Calculated properties

monoclinic Nb₅GaSn₂(001) surface in C2/c, monoclinic, d_slab = 11.5 Å | DFT-HSE06 | density of states within about 0.2 eV of the Fermi level 0.499 states/eV per atom
orthorhombic PbSn₂S₂Se in Cmc2₁, orthorhombic | rev-vdW-DF2 | calculated band gap 0.8 eV